Simulation summary

| Crystal | Case | Method | Remark | Mean energy of the minority-spin Ti d level in the conduction band (above the valence band edge) [eV] | Bottom of the minority-spin Ti d level in the conduction band (above the valence band edge) [eV] | Top of the minority-spin Ti d level in the conduction band (above the valence band edge) [eV] | Electron occupancy of the spin-down (minority) Ti d level in the conduction band [%] | Share on Ti of the minority-spin Ti d level in the conduction band [%] |
|---|---|---|---|---|---|---|---|---|
| Ti-substituted InGaZnO4 (R3m, 11.1% of the Zn sublattice, 1.4×10²¹ cm⁻³) | crystal with Ga and Zn in separate layers, periodic array of neutral dopants, at the undoped r2SCAN lattice, no spin-orbit coupling | LAK on r2SCAN geometries | not checked against measurements | 4.92 | 4.68 | 5.08 | 0.0 | 76 |
| Ti-substituted InGaZnO4 (R3m, 25% of the In sublattice, 3.1×10²¹ cm⁻³) | crystal with Ga and Zn in separate layers, periodic array of neutral dopants, at the undoped r2SCAN lattice, no spin-orbit coupling | HSE06 on r2SCAN geometries | not checked against measurements | 6.21 | 5.96 | 6.41 | 0.0 | 67 |